Hf8NiCo3 in P4/mmm, +1.5% biaxial strain in the (001) plane
functional: PBEsol
density of states within about 0.4 eV of the Fermi level: 1.030 states/eV per atom
spin polarisation near the Fermi level: -9.29 %
largest spin moment on one atom: 0.550 μB
energy relative to the unstrained cell: 5.161 meV/atom
mean in-plane stress, positive in tension: 3.303 GPa

Ir2Pt5Ge3Si5 in R3m
functional: PBEsol
density of states within about 0.4 eV of the Fermi level: 0.469 states/eV per atom

murchisite (Cr5S6) in P-31c
functional: PBEsol
remark: not the ground state
density of states within about 0.4 eV of the Fermi level: 0.720 states/eV per atom
spin polarisation near the Fermi level: 5.22 %
largest spin moment on one atom: 2.311 μB
experiment: ordered moment 2.75 μB (for Cr, 4.2 K, Cr IV site)

Y3Ni3Sn in Cmcm, no. 63
functional: r2SCAN
density of states within about 0.4 eV of the Fermi level: 0.772 states/eV per atom

C14 TiCr2, under biaxial strain of -3% in the (0001) plane
functional: optB88-vdW
density of states within about 0.4 eV of the Fermi level: 0.870 states/eV per atom

Pt7Ni in Fm-3m, no. 225, ↑↓↑↓ spin stacking of (111) planes
functional: PBEsol
density of states within about 0.4 eV of the Fermi level: 1.513 states/eV per atom
largest spin moment on one atom: 0.720 μB
energy relative to the ferromagnetic start: -3.82 meV per Ni atom

Sr2CaIrS6 in P21/c, no. 14
functional: r2SCAN
density of states within about 0.4 eV of the Fermi level: 0.623 states/eV per atom
shear modulus (Hill average): 23.73 GPa
Young's modulus (Hill average): 62.56 GPa
Poisson's ratio (Hill average): 0.318
longitudinal speed of sound in a polycrystal: 4.497 km/s
transverse speed of sound in a polycrystal: 2.324 km/s

Cu4PbSiS4Se2 in Cm, no. 8, under biaxial strain of -3.6% in the (001) plane
functional: PBEsol
density of states within about 0.4 eV of the Fermi level: 0.325 states/eV per atom
energy relative to the unstrained cell: 18.66 meV/atom
mean in-plane stress, positive in tension: -4.169 GPa

InGaTi5Sb7 in R3m, no. 160
functional: TASK
density of states within about 0.4 eV of the Fermi level: 0.497 states/eV per atom
spin polarisation near the Fermi level: 55.97 %
largest spin moment on one atom: 1.516 μB

Y4Ge3 in I-43d, at 1.5 GPa
functional: PBEsol
density of states within about 0.4 eV of the Fermi level: 0.432 states/eV per atom

Sn5Pb4Si3 in P3m1, at 1 GPa
functional: HSE06
density of states within about 0.4 eV of the Fermi level: 0.126 states/eV per atom

Hf4NiPd7Zn4 in P-43m, no. 215
functional: r2SCAN
density of states within about 0.4 eV of the Fermi level: 0.530 states/eV per atom

NbW2MoS8 in P3m1, -2.4% uniaxial strain along [1-100]
functional: HSE06
density of states within about 0.4 eV of the Fermi level: 0.167 states/eV per atom

LaCu2AsP in Cmmm, no. 65
functional: PBEsol
density of states within about 0.4 eV of the Fermi level: 0.356 states/eV per atom
energy relative to the Cmcm order: 1.325 meV/atom

Sr3LaTa2Fe2O12 in P1, no. 1, ↑↓↑↓ spin stacking of (001) planes
functional: HSE06
density of states within about 0.4 eV of the Fermi level: 0.112 states/eV per atom
largest spin moment on one atom: 3.939 μB

Sr2NiO2Cl2 in I4/mmm, no. 139, spin polarisation off
functional: PBEsol
density of states within about 0.4 eV of the Fermi level: 0.586 states/eV per atom
energy relative to the ferromagnetic start: 26.54 meV per Ni atom